With r²SCAN+rVV10, we obtain for a neutral Sn atom on Ga's site in clean GaAs(110) (1.35 nm² cell) an average length of the bonds to the host lattice formed by tin in the topmost atomic plane of 2.64 Å, an average Sn–host bond length for Sn in the second atomic layer of 2.62 Å, an average bond distance ⟨r⟩ to the surrounding host atoms for Sn in the third atomic plane of 2.60 Å, a d̄_Sn-host, fourth atomic layer of 2.59 Å and a mean bond length ⟨d(Sn–host)⟩ for Sn at a site in the 6th atomic layer of 2.61 Å.